Simulation summary

Task: estimate the r²SCAN result for the (001) surface of YScN2 in I41/amd (7.0 Å film).
Answer: VBM depth below vacuum 3.37 eV

Q: What does HSE give for the (001) surface of cubic GaSe₈V₄ (d_slab = 15.1 Å)?
A: The VBM depth below vacuum is 5.63 eV.

Task: estimate the r²SCAN result for the (11-20) surface of BaSrBiAt in R3m (10.0 Å film).
Answer: VBM depth below vacuum 3.55 eV

Task: estimate the HSE result for the (111) surface of cubic Bi₂Mg₆N in No. 225 (d_slab = 10.4 Å).
Answer: VBM depth below vacuum 3.56 eV

Task: estimate the GGA-PBEsol result for the (100) surface of monoclinic ordered In₀.₆Al₀.₄P in No. 5 (d_slab = 18.1 Å).
Answer: VBM depth below vacuum 4.74 eV

Task: estimate the DFT-LDA result for a 2D slab of trigonal BrSbTe in No. 156 (number of layers: 2) (remark: doubtful).
Answer: VBM depth below vacuum 6.22 eV

Q: What does DFT-LDA give for the (110) surface of monoclinic HgS₃Zn₂ in No. 4 (d_slab = 3.8 Å)?
A: The VBM depth below vacuum is 6.09 eV.

Q: What does HSE give for the (100) surface of NaLi2AgI4 in I-42m (16.5 Å film)?
A: The VBM depth below vacuum is 6.72 eV.

Q: What does HSE12s give for the (010) surface of orthorhombic GaNOZn in No. 26 (d_slab = 11.2 Å)?
A: The VBM depth below vacuum is 6.50 eV.

Q: What does HSE give for the (010) surface of BiSO3F in P21/m (10.6 Å film)?
A: The VBM depth below vacuum is 7.12 eV.

Task: estimate the GGA-PBEsol result for the (11-20) surface of SnGe4Se2Te3 in R3m (8.3 Å film).
Answer: VBM depth below vacuum 4.58 eV

Q: What does DFT-LDA give for a 2D slab of Mo₄S₈Se₂Ti (remark: doubtful)?
A: The VBM depth below vacuum is 5.99 eV.